Simulation summary

Formula & Space group & System & Functional & Remark & Result \\
\hline
orthorhombic SnS & No. 38 & - & HSE06 & - & density of states N(E) averaged over approximately E_F ± 0.4 eV 0.034 states/eV per atom \\
cubic InCa3O & No. 221 & neutral V_O defect, 35-atom simulation cell & GAM & - & density of states N(E) averaged over approximately E_F ± 0.4 eV 0.540 states/eV per atom \\
Mg2Pt4AlSi3 & P-4m2 & neutral Pt vacancy (site 1 of 3), 40-atom cell & MN15-L & - & density of states N(E) averaged over approximately E_F ± 0.4 eV 0.399 states/eV per atom \\
hexagonal V3Ag2S6Te & No. 189 & - & PBEsol & - & density of states N(E) averaged over approximately E_F ± 0.4 eV 0.431 states/eV per atom \\
orthorhombic WTaN2 & No. 36 & Bi_Ta defect, 1 out of 8 & r2SCAN & - & density of states N(E) averaged over approximately E_F ± 0.4 eV 0.351 states/eV per atom \\
orthorhombic AlCuTi & No. 38 & neutral V_Ti defect (next to 5 Al, 7 Cu and 4 Ti), 36-atom simulation cell & LDA & - & density of states N(E) averaged over approximately E_F ± 0.4 eV 0.923 states/eV per atom; degree of spin polarisation around E_F -1.44 %; net spin magnetic moment per cell 6.357 μB; largest local spin magnetic moment μ_spin 0.842 μB \\
hexagonal NbSe2 & No. 194 & N_Se defect (site 1 of 2), 3.12% N doping & rVV10 & doubtful: the cells may differ in a second way, such as a distortion that only some of them made, so their differences needn't come from the stated change & density of states N(E) averaged over approximately E_F ± 0.4 eV 0.612 states/eV per atom \\
Zr6PtPd & Pm-3 & neutral Zr-on-Pt antisite, 32-atom cell & MS0 & - & density of states N(E) averaged over approximately E_F ± 0.4 eV 1.146 states/eV per atom \\
Sc6N5 & C2/m & - & r2SCAN & - & density of states N(E) averaged over approximately E_F ± 0.4 eV 0.202 states/eV per atom; G_Hill 137.0 GPa; Hill-averaged Young's modulus 325.9 GPa; Poisson's ratio (Hill) 0.189; isotropic aggregate V_P 9.354 km s⁻¹; speed of sound (shear waves, polycrystal) 5.790 km s⁻¹ \\
rhombohedral Bi8Pd3Pt & No. 148 & Ag_Bi defect (next to 1 Bi and 3 Pd), 1 out of 16 & HSE06 & - & density of states N(E) averaged over approximately E_F ± 0.4 eV 0.366 states/eV per atom \\
Ta4W3 & R-3m & - & PBEsol & - & density of states N(E) averaged over approximately E_F ± 0.4 eV 0.814 states/eV per atom \\
tetragonal MoW2Ta & No. 123 & Hf_Ta defect, 1 out of 8 & optB88-vdW & - & density of states N(E) averaged over approximately E_F ± 0.4 eV 0.462 states/eV per atom \\
In3GaSb4 & C2 & Sn substituting for Sb (site 1 of 2), 1 in 12 & HSEsol & - & density of states N(E) averaged over approximately E_F ± 0.4 eV 0.379 states/eV per atom \\
tetragonal Pd5Ti3 & No. 123 & Re_Ti defect (next to 9 Pd and 5 Ti), 1 out of 12 & SOGGA11 & - & density of states N(E) averaged over approximately E_F ± 0.4 eV 0.796 states/eV per atom; degree of spin polarisation around E_F 0.07 %; net spin magnetic moment per cell 0.589 μB; largest local spin magnetic moment μ_spin 0.291 μB \\
monoclinic NiIrSe4 & No. 12 & neutral V_Ir defect, 36-atom simulation cell & rVV10 & - & density of states N(E) averaged over approximately E_F ± 0.4 eV 0.522 states/eV per atom \\
orthorhombic Al4Ir3Ru3Ti2 & No. 44 & Co_Ir defect (next to 6 Al, 4 Ir, 2 Ru and 2 Ti), 1 out of 6 & LDA & - & density of states N(E) averaged over approximately E_F ± 0.4 eV 0.329 states/eV per atom \\
Ba2YbReO6 & Fm-3m & Cl substituting for O, 1 in 24 & PBEsol & doubtful: the run may have ended in a false, metastable or unconverged electronic or spin state & density of states N(E) averaged over approximately E_F ± 0.4 eV 0.848 states/eV per atom \\
Au4Li2Pd & Immm & - & PBEsol & - & density of states N(E) averaged over approximately E_F ± 0.4 eV 0.311 states/eV per atom; G_Hill 35.66 GPa; Hill-averaged Young's modulus 97.18 GPa; highest zone-center phonon frequency of the computed cell 341.7 1/cm; energy of mixing ΔE_mix (reference states: Au4Li3 and Au4Pd3, both in space group Immm) -18.73 meV/atom; Poisson's ratio (Hill) 0.362 \\
rhombohedral NiLaO3 & - & Sr_La defect, 1 out of 8 & PBEsol & - & density of states N(E) averaged over approximately E_F ± 0.4 eV 0.482 states/eV per atom; net spin magnetic moment per cell 0.000 μB; largest local spin magnetic moment μ_spin 0.000 μB \\
CoGaSn & F-43m & Si substituting for Ga, 1 in 8 & PBEsol & - & density of states N(E) averaged over approximately E_F ± 0.4 eV 0.677 states/eV per atom \\
trigonal WNb3Si2C6 & No. 156 & Hf_Nb defect (site 1 of 3), 1 out of 9 & r2SCAN & doubtful: the average over energy may be far from the value at the Fermi level itself, and can even change the other way & density of states N(E) averaged over approximately E_F ± 0.4 eV 0.391 states/eV per atom \\
W3Ge & Pm-3n & neutral C interstitial, 32-atom cell & rev-vdW-DF2 & - & density of states N(E) averaged over approximately E_F ± 0.4 eV 0.480 states/eV per atom \\
trigonal Sn2PdZr6 & No. 157 & Sb_Sn defect, 1 out of 6 & r²SCAN+SOC & - & density of states N(E) averaged over approximately E_F ± 0.4 eV 0.879 states/eV per atom \\
Hf2Ta3Nb2C7 & I4mm & N substituting for C (site 6 of 7), 14.3% N & BLYP & - & density of states N(E) averaged over approximately E_F ± 0.4 eV 0.309 states/eV per atom \\
Ti3Pd4 & R-3 & neutral Pd vacancy (14-fold site), 28-atom cell & HSE06 & - & density of states N(E) averaged over approximately E_F ± 0.4 eV 0.603 states/eV per atom \\
rock-salt GaTe & - & Zn_Ga defect, 1 out of 27 & PBEsol & doubtful & density of states N(E) averaged over approximately E_F ± 0.4 eV 0.423 states/eV per atom \\
Au2Ag & Pnma & neutral Au vacancy (site 2 of 2), 24-atom cell & mBEEF & - & density of states N(E) averaged over approximately E_F ± 0.4 eV 0.259 states/eV per atom \\
AlB2-type YB2 & P6/mmm & Ta substituting for Y, 1 in 8 & LDA (VWN) & - & density of states N(E) averaged over approximately E_F ± 0.4 eV 0.285 states/eV per atom \\
monoclinic Ga2Zn2YSr & No. 12 & Ta_Sr defect, 1 out of 4 & WC & - & density of states N(E) averaged over approximately E_F ± 0.4 eV 0.370 states/eV per atom \\
rhombohedral Mo3W2Ta3 & No. 166 & - & PBEsol & - & density of states N(E) averaged over approximately E_F ± 0.4 eV 0.542 states/eV per atom \\
rhombohedral Ni3PtGeSi3 & No. 146 & Sb_Ge defect, 1 out of 4 & AM05 & doubtful: the average over energy may be far from the value at the Fermi level itself, and can even change the other way & density of states N(E) averaged over approximately E_F ± 0.4 eV 0.330 states/eV per atom \\
Hf3ZrSe6Te2 & P2/m & - & HSE06+D3(BJ) & - & density of states N(E) averaged over approximately E_F ± 0.4 eV 0.091 states/eV per atom \\